* amorphous Ga-Zn-O with Ga:Zn = 2:1, Ga atom (bonded to 4 O; 3.67 Å from the defect) at an O vacancy with one H 2.2 Å away (charge -1; as H on metal; the missing O was bonded to 2 Ga and 1 Zn; the metals nearest to the vacant site are Ga at 1.2 Å, Zn at 1.9 Å, Ga at 2.4 Å, Ga at 2.7 Å and Zn at 3.1 Å): r²SCAN (remark: such values missed their lab check; a learned potential made the glass; metals trap two of the electrons) quadrupole coupling C_Q of ⁷¹Ga 19.1 MHz, field-gradient asymmetry η 0.52
* Cr at the bcc Mo Σ9 (221)[11̄0] symmetric tilt GB, one solute per 0.89 nm² of boundary area: PBEsol (remark: the same calculation in r2SCAN missed its lab check) segregation energy from a substitutional site in bulk Mo (negative if bound) (most stable site) -0.92 eV
* the reaction MoO(OH)Br2* → MoOBr2* + OH* on Si-terminated Mo5Si3(110): harmonic transition-state theory on RPBE//rev-vdW-DF2 log10 of the forward rate constant in s⁻¹ (200 °C) 11.8, log10 of the forward rate constant in s⁻¹ (300 °C) 12.2, log10 of the forward rate constant in s⁻¹ (400 °C) 12.5, log10 of the backward rate constant in s⁻¹ (300 °C, per site at unit coverages) 11.9
* vitreous SnO₂, reaction Sn-O + CH3OH → Sn-OCH3 + H-O of one molecule with one Sn-O bond, unreacted host alone, one representative scissile bond (2.11 Å), target Sn centre bound to 6 O, leaving-group O bound to 3 Sn at 104° and 104° to the scissile bond: r²SCAN+rVV10 (remark: a learned potential made the glass) Bader charge of the attacked Sn 2.57 e, Bader charge of the leaving O -1.29 e